gaseous GeMe(OH)3, name: trihydroxy(methyl)germane
functional: binary-encounter-Bethe (BEB) theory on G0W0 levels//ωB97X-D3(BJ)
remark: not checked against measurements
electron energy at the ionization cross section maximum: 84 eV

gaseous tBuCOOH, name: pivalic acid
functional: binary-encounter-Bethe (BEB) theory on G0W0 levels//ωB97X-D3(BJ)
remark: not checked against measurements
electron energy at the ionization cross section maximum: 81 eV

gaseous AlMe2(CH2tBu), name: dimethyl(neopentyl)aluminium
functional: binary-encounter-Bethe (BEB) theory on G0W0 levels//ωB97X-D3(BJ)
remark: not checked against measurements
electron energy at the ionization cross section maximum: 69 eV

gaseous CF2I2, name: difluorodiiodomethane
functional: binary-encounter-Bethe (BEB) theory on G0W0 levels//ωB97X-D3(BJ)
remark: not checked against measurements
electron energy at the ionization cross section maximum: 68 eV

gaseous SbCl2(NEtMe), name: dichloro(ethylmethylamido)antimony
functional: binary-encounter-Bethe (BEB) theory on G0W0 levels//ωB97X-D3(BJ)
remark: not checked against measurements
electron energy at the ionization cross section maximum: 68 eV

gaseous SiCl2(NHtBu), name: (tert-butylamido)dichlorosilicon
functional: binary-encounter-Bethe (BEB) theory on G0W0 levels//ωB97X-D3(BJ)
remark: not checked against measurements
electron energy at the ionization cross section maximum: 70 eV

gaseous dioxane, name: 1,4-dioxane
functional: binary-encounter-Bethe (BEB) theory on G0W0 levels//ωB97X-D3(BJ)
remark: not checked against measurements
electron energy at the ionization cross section maximum: 82 eV

gaseous Sb(OMe)3, name: trimethoxoantimony
functional: binary-encounter-Bethe (BEB) theory on G0W0 levels//ωB97X-D3(BJ)
remark: not checked against measurements
electron energy at the ionization cross section maximum: 79 eV

gaseous InBr3(NCMe), name: (acetonitrile)tribromoindium
functional: binary-encounter-Bethe (BEB) theory on G0W0 levels//ωB97X-D3(BJ)
remark: not checked against measurements
electron energy at the ionization cross section maximum: 66 eV

gaseous SiH(NH2)3, name: triaminosilane
functional: binary-encounter-Bethe (BEB) theory on G0W0 levels//ωB97X-D3(BJ)
remark: not checked against measurements
electron energy at the ionization cross section maximum: 74 eV

gaseous GeF4(NCMe), name: (acetonitrile)tetrafluorogermanium
functional: binary-encounter-Bethe (BEB) theory on Hartree-Fock orbitals with an ωB97M-V threshold
remark: not checked against measurements; its ionization threshold is unsure
electron energy at the ionization cross section maximum: 104 eV

gaseous TeMe(NHtBu), name: (tert-butylamido)(methyl)tellurium
functional: binary-encounter-Bethe (BEB) theory on G0W0 levels//ωB97X-D3(BJ)
remark: not checked against measurements
electron energy at the ionization cross section maximum: 66 eV

gaseous MgH(OEt), name: ethoxohydridomagnesium
functional: binary-encounter-Bethe (BEB) theory on G0W0 levels//ωB97X-D3(BJ)
remark: not checked against measurements
electron energy at the ionization cross section maximum: 70 eV

gaseous SiCl2Br2, name: dibromodichlorosilane
functional: binary-encounter-Bethe (BEB) theory on G0W0 levels//ωB97X-D3(BJ)
remark: not checked against measurements
electron energy at the ionization cross section maximum: 65 eV

gaseous InCl2(NEt2), name: dichloro(diethylamido)indium
functional: binary-encounter-Bethe (BEB) theory on G0W0 levels//ωB97X-D3(BJ)
remark: not checked against measurements
electron energy at the ionization cross section maximum: 74 eV

gaseous MgCp(iPr), name: (cyclopentadienyl)(isopropyl)magnesium
functional: binary-encounter-Bethe (BEB) theory on G0W0 levels//ωB97X-D3(BJ)
remark: not checked against measurements
electron energy at the ionization cross section maximum: 68 eV

gaseous In(NCO), name: (isocyanato)indium
functional: binary-encounter-Bethe (BEB) theory on G0W0 levels//ωB97X-D3(BJ)
remark: not checked against measurements
electron energy at the ionization cross section maximum: 84 eV

gaseous SiH2(SiMe3), name: dihydrido(trimethylsilyl)silicon
functional: binary-encounter-Bethe (BEB) theory on G0W0 levels//ωB97X-D3(BJ)
remark: not checked against measurements
electron energy at the ionization cross section maximum: 63 eV

gaseous Te(OH)2, name: dihydroxotellurium
functional: binary-encounter-Bethe (BEB) theory on G0W0 levels//ωB97X-D3(BJ)
remark: not checked against measurements
electron energy at the ionization cross section maximum: 72 eV

gaseous SiH2ClBr, name: bromochlorosilane
functional: binary-encounter-Bethe (BEB) theory on G0W0 levels//ωB97X-D3(BJ)
remark: not checked against measurements
electron energy at the ionization cross section maximum: 64 eV

gaseous AlClI, name: chloroiodoaluminium
functional: binary-encounter-Bethe (BEB) theory on G0W0 levels//ωB97X-D3(BJ)
remark: not checked against measurements
electron energy at the ionization cross section maximum: 56 eV

gaseous SbOF, name: fluorooxoantimony
functional: binary-encounter-Bethe (BEB) theory on G0W0 levels//ωB97X-D3(BJ)
remark: not checked against measurements
electron energy at the ionization cross section maximum: 85 eV

gaseous GeH3(SH), name: (sulfanyl)germane
functional: binary-encounter-Bethe (BEB) theory on G0W0 levels//ωB97X-D3(BJ)
remark: not checked against measurements
electron energy at the ionization cross section maximum: 59 eV

gaseous InCl2(PH3), name: dichloro(phosphine)indium
functional: binary-encounter-Bethe (BEB) theory on G0W0 levels//ωB97X-D3(BJ)
remark: not checked against measurements
electron energy at the ionization cross section maximum: 66 eV